Crystal & Space group & System & Functional & Remark & Result \\
\hline
InGaZnO$_{4}$ in the amorphous state & - & O atom (bonded to 1 In, 1 Ga and 1 Zn; 3.40 Å from the defect) at an O vacancy holding one H (charge -1; as H on metal; the missing O was bonded to 3 In and 1 Zn; nearest metals Zn at 1.5 Å, Zn at 1.7 Å, Zn at 1.8 Å, Zn at 2.4 Å and Zn at 3.2 Å) & LAK on r2SCAN geometries & such values missed their lab check; a learned potential made the glass; metals trap two of the electrons, and in HSE06 such forms are almost never as stable as charge +1; includes a lasting rearrangement of the glass & oxygen-17 quadrupolar coupling C_Q 4.28 MHz \\
the aqueous conversion of [MoO2(C4H3O6)(OH)(H2O)]²⁻ (distorted octahedral, singlet, ligand bound by 1 alcohol O and 1 carboxyl O, protonated at alcohol O) to [MoO2(C4H3O6)(OH)]²⁻ (octahedral, singlet, ligand bound by 1 alcohol O, 1 alcohol OH and 1 carboxyl O, protonated at coordinated alcohol O) & - & balanced by liquid water; ligand, in any protonation state: L-tartrate & r2SCAN-D4/SMD//B3LYP-D4 with no outer waters & not checked against measurements & ΔG° at 25 °C 4.9 kJ mol⁻¹ \\
amorphous SiO2 with 4.1 Si-CH3 per nm² & - & surface O atom (bonded to 2 Si, and to Hf of the adsorbate; 1.5 Å below the adsorbate-free surface's top heavy atom; one of 2 alike) beside intact adsorbed HfI4, coverage 0.69 per nm² & r2SCAN on r2SCAN+rVV10 geometries & one small patch, and a learned potential made the glass; at best metastable, as a reacted form is lower & ground-state Bader charge of O -1.62 e; QTAIM charge of O in the presence of the core hole, including the hole's charge -0.94 e; spread of the O 1s initial-state shifts across like atoms (highest minus lowest) 0.24 eV \\
clean W(110) & - & tetrakis(ethylmethylamido)hafnium adsorbed on a full inhibitor layer of (dimethylamino)trimethylsilane (bound by SiMe3(NMe2) → SiC5H14N* + ½ H2; 2.0 per nm²), 1.48 nm² supercell, gas pressure 10 Pa & transition-state theory on optB88-vdW//r2SCAN+rVV10 & not checked against measurements; its electronic state is in doubt; with estimated vibrations & log10(equilibrium coverage) of the molecularly adsorbed species at 250 °C, as a fraction of sites and with reactions neglected -7.4 \\
HfSiO$_{4}$ in the amorphous state & - & reaction Si-O + H2 → Si-H + H-O of one molecule with one Si-O bond, scission of a representative 1.62 Å bond, with 4 O around the attacked silicon and 2 Si subtending 133° at the leaving oxygen & PBE0-D3(BJ) on r2SCAN+rVV10 geometries & the same calculation in r2SCAN+rVV10 missed its lab check on reaction energies; a learned potential made the glass; other bonds change too; the search is unsure in glasses with a metal & reaction energy relative to the gas-phase molecule and the pristine glass (negative = exothermic) 1.22 eV \\
gaseous GeCl3(Me-amd) & - & name: trichloro(N,N'-dimethylacetamidinato)germane & PBE0-D3(BJ)//ωB97X-D3(BJ) & not checked against measurements & vertical ionization energy 8.64 eV; AIE 8.22 eV; EA (adiabatic) 1.22 eV; negative-ion vertical detachment energy 2.82 eV \\
bare Si(001)-2×1 surface & - & reaction Si3H8(g) → Si3H7* + H* (dissociative adsorption) at neighbouring atoms of two dimers in one row (bare Si and bare Si), A = 2.36 nm² per surface cell & r2SCAN+rVV10 & this method missed its lab check on barriers & E$_{a}$ from the adsorbed state 0.28 eV; transition-state energy relative to the separated reactants -0.49 eV; overall energy barrier (largest rise from any state to a later one) 0.28 eV \\
Cu & Fm-3m & Ag-C pair (Ag on Cu's site and interstitial C), 108-site supercell & PBEsol on rescaled r2SCAN geometries & not checked against measurements & binding energy of the lowest-energy configuration found (positive = attractive) 0.081 eV \\
PtTe & R-3m & r2SCAN structure & LAK + Boltzmann transport with a constant mean free path & not checked against measurements; without dispersion, so weakly bound layers or chains may lie too far apart & three-axis average of the transverse orbital MR at a field-mean free path product of 100 T nm 0.67 %; three-axis average of the transverse orbital MR at a field-mean free path product of 1000 T nm 24 %; longitudinal orbital MR (three-axis average, field × mean free path = 100 T nm) 0.57 %; longitudinal orbital MR (three-axis average, field × mean free path = 1000 T nm) 23 % \\
BN & F-43m & interstitial N, in its lowest form at each charge & r²SCAN & not checked against measurements & relaxation volume ΔV$_{rel}$ of the 0 charge state 10.8 Å³; lower bound over defect orientations of the formation energy change per unit tensile biaxial strain in the (001) plane, defect charge 0 -631 meV/%; largest (most positive or least negative) strain derivative of the formation energy among defect orientations, (001) biaxial tension, q = 0 -151 meV/%; strain derivative of the defect formation energy for uniaxial stress along [110] (tensile strain positive), charge state 0, minimum over defect orientations -317 meV/%; strain sensitivity of the defect formation energy under [110] uniaxial tensile stress, signed maximum over orientations (q = 0) -76 meV/% \\
dissociative electron capture by gaseous SeOCl$_{2}$ to give SeOCl⁻ and atomic chlorine & - & - & CCSD(T)//ωB97X-D3(BJ) & not checked against measurements; a ground state's spin is unsure & 0 K thermochemical limit for the reaction 0.09 eV \\
aqueous cleavage of the Ge-F bond of [GeF5-F]²⁻ by water (helped by HF) & - & dissociative mechanism, 3 additional explicit waters, etchant concentration 1 mol/L & ωB97M-V/SMD//B3LYP-D4 & this method missed its lab check; continuum solvation is poor at so high a charge & Gibbs free energy of the reactant complex relative to the separated reactants at 25 °C 10.8 kJ mol⁻¹; Gibbs energy of the first transition state relative to the separated reactants (Ge-F breaks and H transfer, 25 °C) 82.6 kJ/mol; G$_{rel}$ of the intermediate (bond cleaved without replacement, T = 25 °C, isolated reactants as zero) 75.2 kJ mol⁻¹; ΔG$_{PC}$ relative to isolated reactants (T = 25 °C) 26.2 kJ mol⁻¹ \\
gaseous Ta(iPr)F4 & - & name: tetrafluoro(isopropyl)tantalum & ωB97X-D3(BJ) & - & widest angle at tantalum between two Ta–F bonds 178 degrees \\
m-hafnium oxide & - & point defect Li$_{Hf}$, charge state -3 & GGA-PBEsol & rough, as an atom is too loosely held to be harmonic & bond-stretching force constant k between Li and its nearest O neighbor 1.5 eV/Å²; Li–O stretching force constant for the 2nd nearest O atom 0.4 eV/Å²; Li–O stretching force constant for the 3rd nearest O atom -0.4 eV/Å²; bond-stretching force constant k between Li and its 4th closest O atom -0.9 eV/Å²; bond-stretching force constant k between Li and its 5th closest O atom -1.0 eV/Å²; bond-stretching force constant k between Li and its 6th closest O atom -0.9 eV/Å² \\
MoBr$_{4}$ + AlH$_{3}$ → MoHBr$_{3}$ + AlH$_{2}$Br (gas-phase ligand exchange) & - & - & transition-state theory with Eckart tunneling on ωB97M-V//ωB97X-D3(BJ) & not checked against measurements; in ωB97M-V at 300 °C it's limited by collisions, so only an upper bound; part of the path wasn't followed, so the barrier may be higher; overstated, as the saddle lies below the reactants & log10 P$_{rxn}$ (per collision, T = 100 °C, high-pressure limit) 0.0; log10 P$_{rxn}$ (per collision, T = 200 °C, high-pressure limit) 0.0; log10 P$_{rxn}$ (per collision, T = 300 °C, high-pressure limit) 0.0; log10 P$_{rxn}$ (per collision, T = 400 °C, high-pressure limit) -0.1 \\
SiH$_{2}$Br$_{2}$ adsorbed on the (10$\bar{1}$2) facet of TaSi$_{2}$ with Si as the terminating layer & - & - & detailed balance with unit sticking on rev-vdW-DF2 & this method missed its lab check on binding energies; some starts fell apart, so it may be short-lived & common logarithm of the desorption rate coefficient k$_{des}$ in s⁻¹ at 200 °C 6.7; common logarithm of the desorption rate coefficient k$_{des}$ in s⁻¹ at 300 °C 8.5; common logarithm of the desorption rate coefficient k$_{des}$ in s⁻¹ at 400 °C 9.7 \\